First-principles data

Compound & System & Functional & Remark & Rh 3d5/2 binding energy (referenced to the Fermi level, calibrated to one measured line) [eV] & EB(Rh 3d5/2) − EB(substrate Rh 3d5/2) [eV] & Rh 3d5/2 BE shift from the substrate line (initial-state part only) [eV] & Final-state contribution to the Rh 3d5/2 core-level shift relative to the substrate peak [eV] \\
\hline
adsorbate-free Rh(111) & surface Rh atom (bonded to 9 Rh, and to N of the adsorbate; 0.1 Å above the adsorbate-free surface's top heavy atom; one of 3 alike) beside the adsorbed product of the step N2H4 → NHNH2* + H* (N2H4 dissociates at a bond to H), coverage 1.01 per nm² & r2SCAN ΔSCF on r2SCAN+rVV10 geometries & the product may have lower forms & 307.15 & -0.07 & -0.21 & 0.14 \\